DFT results

We ran r²SCAN with half a core hole on a hydroxyl's O at interstitial H (charge +1) in amorphous InGaZnO_x (In/Ga/Zn molar ratio 3/2/1) (remark: such values missed their lab check; a learned potential made the glass; some sites include a lasting rearrangement of the glass) and found that its photon energy at which the O K-edge cross-section first reaches 0.25 Mb, averaged over the 8 sites bonded to 2 In and 1 Ga (1 eV broadening, calibrated to the measured ZnO peak) is 533.63 eV, its photon energy at which the O K-edge cross-section first reaches 0.25 Mb, averaged over the 4 sites bonded to 2 In and 1 Zn (1 eV broadening, calibrated to the measured ZnO peak) is 533.17 eV, its photon energy at which the O K-edge cross-section first reaches 0.25 Mb, averaged over the 5 sites bonded to 1 In and 1 Ga (1 eV broadening, calibrated to the measured ZnO peak) is 533.71 eV, its centroid of the O K-edge X-ray absorption spectrum between 528 and 548 eV, broadened by 1 eV, aligned to the experimental peak of ZnO and averaged over 32 sites is 540.07 eV, its O K-edge absorption centroid (528–548 eV, 1 eV broadening, calibrated to the measured ZnO peak, minimum over 32 sites) is 539.67 eV and its center of gravity of the O K-edge absorption spectrum between 528 and 548 eV (broadened by 1 eV, calibrated against the measured peak of ZnO, highest of 32 sites) is 540.67 eV.

When vacancy-mediated tungsten diffusion in hexagonal MoC (space group P6̄m2, No. 187) (on Mo's site, paired with a vacancy of Mo) is calculated with RPBE on r²SCAN geometries (remark: the same calculation in r2SCAN missed its lab check), the Q at fixed vacancy concentration is 3.30 eV.

We ran r²SCAN+rVV10 on a shorted capacitor of polar (Pca21) Hf0.5Zr0.5O2 (001) between W(110) electrodes (8 cation planes thick, ordered alloy, bcc W strained to fit the film, single domain, polarization counted from cubic fluorite, with Ge in place of all the outermost cations at its top interface, polarized toward the top interface, at the interface that the polarization points toward) (remark: not checked against measurements; an interface reacted) and found that its d(outermost film cations–first electrode plane) is 2.39 angstrom, its buckling of the first electrode layer is 0.31 angstrom, its area-normalized Bader charge of the adjacent half-electrode is 5.22 e/nm², its mean O Bader charge (outermost O sites of the film) is -1.18 e and its greatest out-of-plane protrusion of the film's O atoms past its interfacial cation layer is 1.18 angstrom.

We ran rev-vdW-DF2 on MoCl5 adsorbed on Mo(110) precovered with 10.7 CO per nm² (1.12 nm² cell) (remark: this method missed its lab check on clean surfaces; an adsorbed state may be short-lived; only a state on top of the layer, and a chemisorbed one may have been missed; it may split as it lands) and found that its energy of adsorption (negative = exothermic) is -0.39 eV.

We ran r²SCAN on HSE06 geometries on Pd on C's site in C (space group Fd-3m) (charge -1, spin 3/2, about Td symmetry, nucleus: C with 4 C at 1.52 to 1.54 Å, 5.06 Å from the atom with the most spin, mean of 12 alike) and found that its spin density integrated over the atom's Voronoi cell is 0.007 electrons.

We ran rev-vdW-DF2 on the Au_6 cluster on a 1T-SnS₂ monolayer (lowest form found, unreacted with the surface) (remark: the same calculation in r2SCAN+rVV10 missed its lab check) and found that its per-atom energy with the bulk metal as zero is 1.02 eV, its per-atom atomisation energy of the adsorbed cluster into gas-phase atoms, leaving the clean slab is 2.35 eV, its dissociation energy into adsorbed 4-atom and 2-atom clusters is 1.59 eV and its dissociation energy into adsorbed 3-atom and 3-atom clusters is 0.72 eV.

We ran PBEsol on the solute W on the (0001) surface of hexagonal Ru (space group P6₃/mmc, No. 194) (unreconstructed, with the A step (close-packed, with a square microfacet), on the vicinal (01-19) surface with terraces 10.5 Å wide on average, between A and B steps in turn, one W per 8.1 Å of step, with W in place of a step-edge Ru atom) and found that its magnetic moment on the W atom is 0.0 Bohr magnetons.

We ran HSE06 on r²SCAN+rVV10 geometries on Zn/Sn co-substituted wurtzite GaN with cation-site fractions of 16.7% Zn and 16.7% Sn (stress-free, one quasi-random Ga32Zn8Sn8N48 cell, uniform polarization reversal through the layered hexagonal structure) and found that its calculated band gap (at the transition state) is 1.56 eV.

When the Se vacancy at the Zn core of the 30° Shockley partial in cubic ZnSe (space group F4̄3m, No. 216) (Burgers vector 1/6⟨112⟩, line along ⟨110⟩, glide plane (111), core structure: glide set, unreconstructed, one defect per 16.0 Å of line) is calculated with r²SCAN, the separation between the most favourable binding site and the centre of the dislocation core in charge state 0 is 2.4 angstrom and the excess Voronoi cell volume in the defect-free core at its preferred segregation site (charge state 0) is -1.7 %.

We ran LAK on r²SCAN geometries on an H on metal at an O vacancy holding two H (charge 0) in amorphous In-Zn-O with In:Zn = 1:1 (remark: such values missed their lab check, which had only other elements; a learned potential made the glass; some sites aren't minima in HSE06; some sites include a lasting rearrangement of the glass) and found that its site-averaged ²H quadrupolar coupling magnitude abs(C_Q) over 3 sites bonded to 1 In and 1 Zn is 0.068 MHz.

We ran r²SCAN+rVV10 on perovskite (SrTiO₃)_8 containing 1 Sr-site Na and 1 Ti-site Nb (one quasi-random cell, stress-free, space group Cm, pseudocubic axes a ≤ b ≤ c) (remark: this method missed its lab check; the cell is polar, so this may be a frozen ferroelectric's response; its force constants are noisier than usual; omits the quantum motion that keeps real SrTiO3 non-polar) and found that its a-axis soft-mode frequency is 132 1/cm, its soft-mode frequency ω_s in the b direction is 109 1/cm, its soft phonon frequency for polarization along c is 109 1/cm, its relative contribution of the soft mode to the lattice dielectric constant along a is 0.13, its relative contribution of the soft mode to the lattice dielectric constant along b is 0.17 and its soft-mode dielectric strength normalised to the sum over all polar phonons (E ∥ c) is 0.17.

We ran r²SCAN+rVV10 on the etch step *ZrF2 + *O + HF(g) + HF(g) → *ZrF2-F + *O-H + HF(g) (HF splitting its H-F bond over ZrF2 and O, with a second HF as the proton's relay) on fluorinated monoclinic ZrO2(001), with 7.5 bridging F per nm² (1.07 nm² cell) (remark: not checked against measurements) and found that its co-adsorption energy of the two reactant molecules (negative if bound) is -1.58 eV, its ΣE(isolated products) − ΣE(isolated reactants) is -1.53 eV, its energy of reaction from infinitely separated reactants to surface-bound products prior to desorption is -2.15 eV and its desorption energy E_des of the volatile product is 0.62 eV.

When a shorted MIM structure with TiC(001) plates and a (001)-oriented P4mm PbZr₀.₅Ti₀.₅O₃ insulator (17 cation planes thick, ending in PbO, ordered alloy, rock-salt TiC strained to fit the film, abrupt single-domain model, planes counted from the interface that the polarization points away from) is calculated with r²SCAN+rVV10 (remark: not checked against measurements; the electrode is strained by up to 7.7%), the avg. cation Bader charge, cation plane no. 7 is 1.40 e, the avg. cation Bader charge, cation plane no. 8 is 2.46 e, the avg. cation Bader charge, cation plane no. 9 is 1.40 e, the avg. cation Bader charge, cation plane no. 10 is 2.46 e, the avg. cation Bader charge, cation plane no. 11 is 1.40 e and the avg. cation Bader charge, cation plane no. 12 is 2.46 e.

When V_O + Se near the interface of a-SiO₂ on a-InGaZnO₄ (model 2) (0.5 Å into the amorphous InGaZnO4 from interface 1) is calculated with TASK (remark: one site in one model; a metastable level in HSE06; the glass itself may hold the carrier; the defect moves or rebonds away from this site; includes a wider rearrangement of the stack; the same calculation in HSE06 missed its lab check), the (+2/+1) charge transition level above the a-InGaZnO₄ VBM is 0.87 eV.

We ran rev-vdW-DF2 with HSE06 band edges on Wᵢ in cubic Sc₂O₃ (with the pure elements as reservoirs) (remark: a lower state may be missing; not checked against measurements) and found that its defect formation energy at mid-gap is 4.92 eV and its equilibrium charge state for a mid-gap Fermi level is 1 e.

We ran r²SCAN on interstitially incorporated Co in amorphous ZnSnO₃ (mean over cells' lowest sites) (remark: not checked against measurements; a learned potential made the glass; charge or spin leaves the guest in some cells) and found that its (2+/3+) thermodynamic transition level above the valence band edge is 0.56 eV.